Calculated properties

At the r2SCAN ΔSCF level, an In atom (neighbours O at 2.10, 2.20, 2.23, 2.24 and 2.41 Å; H at 1.80 Å; nearest metal Zn at 3.09 Å; 1.8 Å from the defect) at an O vacancy holding one H (charge -1; as H on metal; the missing O was bonded to 3 In and 1 Ga; nearest metals Ga at 1.5 Å, Zn at 1.9 Å, Ga at 2.2 Å, Zn at 3.2 Å and Ga at 3.3 Å) in InGaZnO4 with an amorphous structure (remark: not checked against measurements; a learned potential made the glass; metals trap two of the electrons, and in HSE06 such forms are almost never as stable as charge +1; without the cell's charged background, about 0.2 eV higher per unit of positive charge) shows a core-level In 3d binding-energy shift (relative to its element's mean in the defect-free film) of -0.29 eV.